[ωB97M-V//ωB97X-D3(BJ)] gaseous CF2Br2, name: dibromodifluoromethane: Br 4p contribution to the hole orbital after ionisation without geometry relaxation = 100 %, rms radius of the orbital vacated by ionization without geometry relaxation = 2.0 Å
[RPBE on rescaled rev-vdW-DF2 geometries] Ti₅Si₃(0001) slab with one W atom substituted at the Ti site 3.8 Å below its Si/Ti-terminated surface (remark: the same calculation in rev-vdW-DF2 missed its lab check on pure metals; not fully relaxed): formation energy of substitutional W on the Ti site (referenced to the elemental solids) = 0.51 eV
[PBEsol ΔSCF on r2SCAN+rVV10 geometries] bare amorphous InGaZnO4, C atom (in C2H6N; bonded to 3 H and N; one of 2 alike) of the adsorbed product of the step Ta(NMe2)5 → Ta(NMe2)4* + NMe2*, coverage 0.86 per nm² (remark: its lab check passed, but had no case like this; one small patch, and a learned potential made the glass; the product may have lower forms): C 1s core-level binding energy (CLBE, from the surface's pre-adsorption vacuum level, aligned to one measured peak) = 291.00 eV
[DFT (PBEsol)] alpha-moly disilicide, Zn incorporated on the Mo sublattice (Zn_Mo) (remark: not checked against measurements): lowest eigenvalue of the elastic dipole tensor (positive for lattice expansion) = -0.5 eV, middle principal value of the elastic dipole tensor P_ij (positive = expands the crystal) = 6.6 eV, largest principal value of the elastic dipole tensor (positive for lattice expansion) = 6.6 eV
[r2SCAN meta-GGA] monoclinic hafnium(IV) oxide(001) [P2₁/c, No. 14], baddeleyite structure, axes a < b < c, β = 100°, 15.6 Å slab, relaxed in the 1×1 cell, cut between atomic planes 0.21 Å apart, with O outermost on both sides, for the O atom 0.37 Å below the outermost atom: atomic displacement along the outward surface normal from the bulk-truncated position = 0.22 Å, in-plane displacement from the bulk position = 0.16 Å, Bader charge = -1.30 e, minimum O-Hf distance = 1.999 Å
[r2SCAN ΔSCF on r2SCAN+rVV10 geometries] OH-terminated α-cristobalite SiO₂(101) bearing 4.9 single Si–OH groups per square nanometer, surface O atom (bonded to H, and to C of the adsorbate; accepting an H bond from O, donating an H bond to O; 0.8 Å above the adsorbate-free surface's top heavy atom) beside reacted C2F4 (turned into C2HF4O (with OH from the slab, on Si)), areal coverage of 0.61 per square nanometer (remark: its lab check passed, but had no case like this; other products may be lower): O 1s core-level binding energy (CLBE, from the surface's pre-adsorption vacuum level, aligned to one measured peak) = 539.35 eV, ΔBE(O 1s) vs. the substrate peak = 1.38 eV, initial-state component of the O 1s binding energy shift with respect to the substrate line = 0.82 eV, screening component of the substrate-referenced oxygen 1s binding-energy shift = 0.56 eV
[r2SCAN+rVV10] rhombohedral diantimony tritelluride [R3̄m, No. 166], F incorporated on the Te sublattice (F_Te), site 3a, first coordination shell 6 × Sb, average site–Sb distance 3.16 Å: F–Sb nearest-neighbour bond length for charge +1 = 2.25 Å, F displacement from the ideal lattice site, charge state +1 = 1.19 Å, F–Sb nearest-neighbour bond length for charge -1 = 2.27 Å, F displacement from the ideal lattice site, charge state -1 = 1.29 Å
[ωB97X-D3(BJ)] gaseous Ir(acac)2Cl, acac: acetylacetonate: dipole moment = 2.29 D
[HSE06 hybrid DFT] As_2O≡Ga• centre near the interface of Al₂O₃ on Ga-terminated GaAs(001), 0.8 Å into the GaAs from interface 1, the upper cation-terminated (001) face of GaAs against Al2O3, total charge 0, reaction: Ga-H + H′2 → Ga-H′ + HH′ (remark: one path at one site in one model; the start was held apart, and is no minimum; not checked against measurements): total-energy change from initial to final state = -0.95 eV
[r2SCAN+rVV10] β-Si3N4(0001) with 6.0 Cl and 6.0 NH per nm², reaction Mo(CO)6 → Mo(CO)5* + CO, 1.50 nm² cell: length of the Mo-Cl bond created by the reaction, measured in the product = 2.74 Å
[PBEsol ΔSCF on r2SCAN+rVV10 geometries] (2×2)-O/Ru(0001) (0.25 ML, hcp hollow), Cl atom (bonded to Zr) of intact adsorbed ZrCl4, areal coverage of 0.99 per square nanometer (remark: its lab check passed, but had no case like this): Fermi-referenced Cl 2p3/2 XPS binding energy calibrated to a single measured peak = 198.45 eV
[ωB97M-V//ωB97X-D3(BJ)] gaseous AsMe2(NCO), name: (isocyanato)dimethylarsine: cation energy change on optimisation from the neutral molecule's geometry = -0.55 eV
[harmonic transition-state theory on optB88-vdW//rev-vdW-DF2] reaction Mo(CH2CHCH2)Cp(CO)2* → MoCp(CO)2* + CH2CHCH2* on Mo(110) precovered with 1.1 (Cp) per nm², lateral cell area: 1.75 nm² (remark: the same calculation in rev-vdW-DF2 missed its lab check on clean surfaces' barriers; the saddle has no imaginary mode on a rigid slab; may be too fast, as any rise to the separated fragments isn't counted): log10 of the probability of reaction per impinging gas molecule at 300 °C, provided the layer does not block it = 0.0
[ωB97M-V//ωB97X-D3(BJ)] the gas-phase ion-pair formation e⁻ + InF3(py) → InF2(py)⁺ + F⁻ + e⁻, py: pyridine (remark: not checked against measurements): thermochemical onset at 0 K = 8.34 eV
[r2SCAN+rVV10] one Al atom on a free-standing octahedral (1T) HfS₂ monolayer missing one S atom from the upper face and a nearest S atom from the lower face, in its adsorbed configuration (remark: this method missed its lab check): atom-to-midplane distance of the sheet = 1.77 Å
[r2SCAN+rVV10] short-circuited TaN(111)/HfO₂(001)/TaN(111) capacitor with a polar Pca2_1 film and N-terminated electrodes, 8 cation planes thick, rock-salt TaN strained to fit the film, abrupt single-domain model, polarization counted from cubic fluorite, at the interface that the polarization points toward (remark: not checked against measurements; an electrode reconstructed; the film reconstructed here): film–electrode spacing, measured from the outermost cations to the first electrode plane = 2.10 Å, corrugation of the electrode plane nearest the film = 0.84 Å, net charge of the nearer electrode half by Bader partitioning, normalised to interface area = -2.98 e/nm², Bader atomic charge averaged over the film's outermost O atoms = -1.27 e, maximum protrusion of film oxygen beyond the film's outermost cations = 0.15 Å
[LAK] Bi2Ir2O7 [Fd-3m], r2SCAN structure: ρ₀λ product (constant mean free path approximation) = 22.7 ×10⁻¹⁶ Ω m²
[ωB97X-D3(BJ)] gaseous Ta(NtBu)H, name: (tert-butylimido)hydridotantalum (remark: a ground state's spin is unsure; lacks the spin-orbit correction): ZPE = 3.602 eV
[rev-vdW-DF2 with HSE06 band edges] rhombohedral ordered PbZr₀.₅Ti₀.₅O₃ [R3m, No. 160], interstitial P (Pᵢ), chemical potentials referenced to the elemental phases (remark: a lower state may be missing; not checked against measurements): formation energy ΔE_f with the Fermi level at the center of the bandgap = 1.23 eV, most stable charge state with the Fermi level at midgap = 3 e
[r2SCAN + Boltzmann transport with a constant mean free path] orthorhombic Hf₂CuGe₄ [Cmcm, No. 63], relaxed using the r2SCAN functional, c the shortest axis and b the longest (remark: this method missed its lab check; so anisotropic that a polycrystal's value can lie far from the mean): apparent carrier concentration from the magnitude of the mean Hall coefficient at 295 K = 0.718 ×10²² cm⁻³, Hall mobility μ_H at 295 K per nanometer of mean free path = 3.88 cm²/Vs
[r2SCAN meta-GGA] tetragonal Y₃Au₂ [P4/mbm, No. 127], r2SCAN lattice parameters and atomic positions: Sharvin conductance per unit area through the (001) plane = 0.344 ×10¹⁵ S/m², Sharvin conductance per unit area through the (100) plane = 0.296 ×10¹⁵ S/m², Sharvin conductance per unit area through the (110) plane = 0.279 ×10¹⁵ S/m², Sharvin conductance per unit area through the (101) plane = 0.344 ×10¹⁵ S/m², Sharvin conductance per unit area through the (111) plane = 0.338 ×10¹⁵ S/m²
[r2SCAN+rVV10] lone iridium (Ir) atom on free-standing monolayer h-BN with an isolated B vacancy, lattice stretched 4% in both in-plane directions, in its adsorbed configuration (remark: this method missed its lab check): atom-to-midplane distance of the sheet = 0.88 Å
[DFT (PBEsol)] cubic platinum [Fm3̄m, No. 225], suspended (111)-oriented film, 4.98 nm in thickness,, 22-layer slab (remark: not checked against measurements): E − E_bulk per atom at 0 K = 0.069 eV atom⁻¹, excess energy per unit nominal surface area at 0 K = 1.82 J m⁻²
[r2SCAN-D4//ωB97X-D3(BJ)] gas-phase dissociation HfPhCl3 → HfPhCl2 + Cl (remark: not checked against measurements): BDE at 0 K = 5.40 eV